Within r2SCAN with HSE06 band edges, a chlorine dopant on a sulfur site in vysotskite (PdS) in No. 84 (in the growth that favours it most) is found to have a ΔE<sub>f</sub>(q = +1) with the Fermi energy at the VBM of -0.36 eV and a ΔE<sub>f</sub>(q = 0) with the Fermi energy at the VBM of 0.48 eV.
Within r2SCAN+rVV10 with HSE06 band edges, F on Se's site in RbAgSe4 in P212121 (site 4a at 0.19 0.86 0.1, in the growth that favours it most) (remark: further charges may be stable) is found to have a ΔE<sub>f</sub>(q = +1) with the Fermi energy at the VBM of 1.43 eV, a ΔE<sub>f</sub>(q = 0) with the Fermi energy at the VBM of 1.80 eV and a ΔE<sub>f</sub>(q = -1) with the Fermi energy at the VBM of 2.70 eV.